{"compound": "Y₂Zr₂MoH₆ (yttrium zirconium molybdenum hydride)", "space_group": "I4/mmm, #139", "method": "PBEsol", "total magnetic moment per atom [μB per atom]": 0.00}